With LAK on r²SCAN geometries, we obtain for a Ga atom (bonded to 4 O at 1.82 to 1.90 Å) (the lower in coupling of 2 such) in InGaZnO4 (amorphous, quench rate = 270 K/ps) (quenched sample no. 6, free of defects) (remark: such values missed their lab check; a learned potential made the glass) a C_Q(⁷¹Ga) of -19.2 MHz.